Computed values

CHGNet 0.3.0 (machine-learned potential) predicts that TiBiFe2O6 (space group R3) has a lowest optical-branch frequency at the BZ center (negative for an imaginary mode) of 86.24 1/cm.